Crystal, Symmetry, Case, Theory, Remark, Hf 4f core-level shift relative to the perfect crystal [eV]
monoclinic HfO2, P21/c, "C on O's site next to interstitial H, charge +3, on the O site with 3 Hf at 2.04 to 2.14 Å, atom: Hf with 6 O at 2.04 to 2.17 Å and 1 C at 2.35 Å, 2.2 Å from the defect", PBEsol ΔSCF on r2SCAN geometries, "such values missed their lab check, which had only other elements; the frozen core may make Hf's shifts 10 to 20% too large", 0.67